Compound; Space group; System; Theory; Remark; Defect formation energy [eV]
Mo2V2S3Te5; P3m1; neutral S vacancy (site 2 of 3), 36-atom cell, from the pure elements; rVV10; -; 1.71
Sn3PtS6Te2; Cm; neutral S vacancy (VS) (site 1 of 4), 24-atom cell, from the pure elements; r²SCAN; -; 1.85
MgY2ScC; P4/mmm; neutral Y vacancy (VY), 30-atom cell, from the pure elements; TM; doubtful: it includes the strain energy of another functional's geometry; 3.87
MgAg6Al; P4/mmm; neutral antisite Ag on the Al sublattice (AgAl), 32-atom cell, from the pure elements; PET-OMat-S (machine-learned potential); -; 0.20